Crystal & Space group & Functional & Remark & Result \\
\hline
RbVOBr3Cl & P1, no. 1 & PET-OMat-S (machine-learned potential) & doubtful: it relaxed to a cell whose proportions differ from the given one's by over 8% & shear modulus (Hill average) 2.93 GPa; Young's modulus (Hill average) 7.37 GPa; highest zone-centre vibration of the computed cell 1002 cm⁻¹; energy of mixing from RbVOBr4 and RbVOCl4 in the C2 structure -0.336 meV/atom; Poisson's ratio (Hill average) 0.257; longitudinal speed of sound in a polycrystal 1.714 km/s \\
MgY2Rh & P4/mmm, no. 123 & MACE-MPA-0 (machine-learned potential) & - & shear modulus (Hill average) 24.59 GPa; Young's modulus (Hill average) 64.32 GPa; elastic constant C11 91.46 GPa; elastic constant C12 46.76 GPa; elastic constant C13 43.24 GPa; elastic constant C33 63.55 GPa \\
Ba2PdH4 & I4/mmm, no. 139 & vdW-DF-cx & - & shear modulus (Hill average) 13.96 GPa; Young's modulus (Hill average) 36.82 GPa; elastic constant C11 69.41 GPa; elastic constant C12 17.98 GPa; elastic constant C13 20.19 GPa \\
Rb2LiOCl & P4/mmm, no. 123 & PET-MAD-S 1.6 (machine-learned potential) & - & shear modulus (Hill average) 15.86 GPa; Young's modulus (Hill average) 40.24 GPa; elastic constant C11 59.90 GPa; elastic constant C12 13.72 GPa; elastic constant C13 7.43 GPa; elastic constant C33 86.11 GPa \\
Mg3ZnTi2O8 & R-3m, no. 166 & SevenNet-l3i5 (machine-learned potential) & - & shear modulus (Hill average) 63.10 GPa; Young's modulus (Hill average) 165.9 GPa; elastic constant C11 239.8 GPa; elastic constant C12 105.7 GPa; elastic constant C13 100.4 GPa; elastic constant C33 247.2 GPa \\
LaPtGa & P63/mmc, no. 194 & SevenNet-l3i5 (machine-learned potential) & - & shear modulus (Hill average) 14.71 GPa; Young's modulus (Hill average) 41.59 GPa; elastic constant C11 144.1 GPa; elastic constant C12 120.0 GPa; elastic constant C13 67.16 GPa; elastic constant C33 64.38 GPa \\
Ba2TlVO6 & Fm-3m, no. 225 & SevenNet-l3i5 (machine-learned potential) & - & shear modulus (Hill average) 50.03 GPa; Young's modulus (Hill average) 131.3 GPa; elastic constant C11 174.8 GPa; elastic constant C12 87.16 GPa; elastic constant C44 54.67 GPa; Poisson's ratio (Hill average) 0.312 \\
CsRb2InBr2Cl2 & P2/m, no. 10 & PBEsol & - & shear modulus (Hill average) 6.78 GPa; Young's modulus (Hill average) 17.83 GPa; highest zone-centre vibration of the computed cell 125.2 cm⁻¹; Poisson's ratio (Hill average) 0.314; longitudinal speed of sound in a polycrystal 2.662 km/s; transverse speed of sound in a polycrystal 1.385 km/s \\
AgInSe2O8 & C2/m & PET-MAD-S 1.6 (machine-learned potential) & - & shear modulus (Hill average) 17.15 GPa; Young's modulus (Hill average) 43.74 GPa; Poisson's ratio (Hill average) 0.276; longitudinal speed of sound in a polycrystal 3.393 km/s; transverse speed of sound in a polycrystal 1.889 km/s; elastic Debye temperature 255.9 K \\
Sc3Zn2Ga & P-3m1, no. 164 & PET-OMat-S (machine-learned potential) & - & shear modulus (Hill average) 40.36 GPa; Young's modulus (Hill average) 102.8 GPa; elastic constant C11 153.2 GPa; elastic constant C12 46.66 GPa; elastic constant C13 28.12 GPa; elastic constant C33 169.6 GPa \\
BaAuPb3 & I4mm & PET-OMat-S (machine-learned potential) & doubtful: it relaxed to a cell whose proportions differ from the given one's by over 8% & shear modulus (Hill average) 6.27 GPa; Young's modulus (Hill average) 17.81 GPa; elastic constant C11 43.61 GPa; elastic constant C12 35.88 GPa; elastic constant C13 32.42 GPa; elastic constant C33 47.34 GPa \\
BeZnCd2Se4 & P-42m & PET-OMAD-S+D3(BJ) (machine-learned potential) & - & shear modulus (Hill average) 23.03 GPa; Young's modulus (Hill average) 61.67 GPa; highest zone-centre vibration of the computed cell 465.1 cm⁻¹; Poisson's ratio (Hill average) 0.339; longitudinal speed of sound in a polycrystal 4.103 km/s; transverse speed of sound in a polycrystal 2.025 km/s \\
GaAl4As2Sb3 & I-4m2, no. 119 & PET-OMAD-S (machine-learned potential) & - & shear modulus (Hill average) 29.46 GPa; Young's modulus (Hill average) 74.89 GPa; elastic constant C11 98.15 GPa; elastic constant C12 22.78 GPa; elastic constant C13 42.07 GPa; elastic constant C33 80.41 GPa \\
Zn3Se2Te & P3m1, no. 156 & PET-OMat-S (machine-learned potential) & - & shear modulus (Hill average) 24.43 GPa; Young's modulus (Hill average) 62.96 GPa; elastic constant C11 87.86 GPa; elastic constant C12 32.46 GPa; elastic constant C13 27.61 GPa; elastic constant C33 95.35 GPa \\
Al2NP & Pmn21, no. 31 & PET-OMAD-S (machine-learned potential) & - & shear modulus (Hill average) 54.29 GPa; Young's modulus (Hill average) 141.1 GPa; Poisson's ratio (Hill average) 0.299; Vickers hardness (empirical estimate) 8.198 GPa; longitudinal speed of sound in a polycrystal 8.201 km/s; transverse speed of sound in a polycrystal 4.388 km/s \\
MoNAs & C2/m, no. 12 & PET-MAD-S 1.6 (machine-learned potential) & - & shear modulus (Hill average) 62.73 GPa; Young's modulus (Hill average) 155.8 GPa; Poisson's ratio (Hill average) 0.242; longitudinal speed of sound in a polycrystal 5.054 km/s; transverse speed of sound in a polycrystal 2.949 km/s; elastic Debye temperature 402.3 K \\
Pt7Ag & Fm-3m, no. 225 & GFN1-xTB (tight binding) & - & shear modulus (Hill average) 2.50 GPa; Young's modulus (Hill average) 7.48 GPa; elastic constant C11 193.7 GPa; elastic constant C12 180.1 GPa; elastic constant C44 1.09 GPa; Poisson's ratio (Hill average) 0.493 \\
MgScGaO4 & Imma & PET-OMAD-S (machine-learned potential) & - & shear modulus (Hill average) 92.87 GPa; Young's modulus (Hill average) 235.5 GPa; Poisson's ratio (Hill average) 0.268; longitudinal speed of sound in a polycrystal 8.141 km/s; transverse speed of sound in a polycrystal 4.584 km/s; elastic Debye temperature 684.9 K \\
Ti6In2N & Fm-3m, no. 225 & PET-OMAD-S (machine-learned potential) & - & shear modulus (Hill average) 49.23 GPa; Young's modulus (Hill average) 130.6 GPa; elastic constant C11 165.9 GPa; elastic constant C12 105.5 GPa; elastic constant C44 68.27 GPa; Poisson's ratio (Hill average) 0.327 \\
Sc2AlHg & Fm-3m & PET-OMat-S (machine-learned potential) & - & shear modulus (Hill average) 25.61 GPa; Young's modulus (Hill average) 68.97 GPa; elastic constant C11 81.55 GPa; elastic constant C12 71.62 GPa; elastic constant C44 63.54 GPa; Poisson's ratio (Hill average) 0.347 \\
Zn5S4Se & R3m & MACE-MPA-0 (machine-learned potential) & - & shear modulus (Hill average) 30.10 GPa; Young's modulus (Hill average) 78.58 GPa; elastic constant C11 116.4 GPa; elastic constant C12 46.56 GPa; elastic constant C13 37.68 GPa; elastic constant C33 128.5 GPa \\
Cd6SeSTe4 & C2, no. 5 & PET-OMAD-S (machine-learned potential) & - & shear modulus (Hill average) 17.41 GPa; Young's modulus (Hill average) 46.83 GPa; Poisson's ratio (Hill average) 0.345; longitudinal speed of sound in a polycrystal 3.387 km/s; transverse speed of sound in a polycrystal 1.647 km/s; elastic Debye temperature 181.6 K \\
RhCuAl2 & P63mc, no. 186 & MACE-MPA-0 (machine-learned potential) & - & shear modulus (Hill average) 57.14 GPa; Young's modulus (Hill average) 151.0 GPa; elastic constant C11 248.7 GPa; elastic constant C12 97.89 GPa; elastic constant C13 88.64 GPa; elastic constant C33 221.2 GPa \\
WMo5Pt2 & P-4m2, no. 115 & PBEsol & - & shear modulus (Hill average) 95.75 GPa; Young's modulus (Hill average) 259.2 GPa; elastic constant C11 543.2 GPa; elastic constant C12 173.3 GPa; elastic constant C13 169.6 GPa; elastic constant C33 545.0 GPa \\
V3Mo2Rh & P4/mmm, no. 123 & PET-OMAD-S (machine-learned potential) & - & shear modulus (Hill average) 64.67 GPa; Young's modulus (Hill average) 176.8 GPa; elastic constant C11 322.3 GPa; elastic constant C12 190.8 GPa; elastic constant C13 148.9 GPa; elastic constant C33 368.9 GPa \\
TiCuAl & Imma & MACE-MPA-0 (machine-learned potential) & - & shear modulus (Hill average) 70.41 GPa; Young's modulus (Hill average) 176.9 GPa; Poisson's ratio (Hill average) 0.256; longitudinal speed of sound in a polycrystal 6.428 km/s; transverse speed of sound in a polycrystal 3.680 km/s; elastic Debye temperature 496.5 K \\
GaBiS3 & P21/m, no. 11 & PBE0 & - & shear modulus (Hill average) 19.02 GPa; Young's modulus (Hill average) 48.27 GPa; highest zone-centre vibration of the computed cell 349.8 cm⁻¹; Poisson's ratio (Hill average) 0.269; longitudinal speed of sound in a polycrystal 3.430 km/s; transverse speed of sound in a polycrystal 1.929 km/s \\
Sr4SeSBr4 & C2/m, no. 12 & PET-MAD-S 1.6+D3(BJ) (machine-learned potential) & - & shear modulus (Hill average) 13.20 GPa; Young's modulus (Hill average) 33.30 GPa; highest zone-centre vibration of the computed cell 217.8 cm⁻¹; energy of mixing from Sr2SeBr2 and Sr2SBr2 in the R-3m structure 2.664 meV/atom; Poisson's ratio (Hill average) 0.262 \\
Mg2ZnAsClI2 & Pm, no. 6 & PBEsol & - & shear modulus (Hill average) 7.64 GPa; Young's modulus (Hill average) 20.22 GPa; highest zone-centre vibration of the computed cell 308.1 cm⁻¹; Poisson's ratio (Hill average) 0.323; longitudinal speed of sound in a polycrystal 2.826 km/s; transverse speed of sound in a polycrystal 1.445 km/s \\
Li3H3ICl2Br3 & Cm, no. 8 & PBEsol & - & shear modulus (Hill average) 4.66 GPa; Young's modulus (Hill average) 12.30 GPa; highest zone-centre vibration of the computed cell 2257 cm⁻¹; energy of mixing from LiHClBr and LiHIBr in the Cm structure 4.672 meV/atom; Poisson's ratio (Hill average) 0.319; longitudinal speed of sound in a polycrystal 2.528 km/s \\
KRbCa2AsSb & P4mm & LDA & - & shear modulus (Hill average) 9.90 GPa; Young's modulus (Hill average) 25.98 GPa; elastic constant C11 46.04 GPa; elastic constant C12 4.87 GPa; elastic constant C13 17.04 GPa \\
BaCa2As2 & P-3m1 & r2SCAN & - & shear modulus (Hill average) 22.72 GPa; Young's modulus (Hill average) 57.03 GPa; elastic constant C11 69.13 GPa; elastic constant C12 30.18 GPa; elastic constant C13 25.16 GPa \\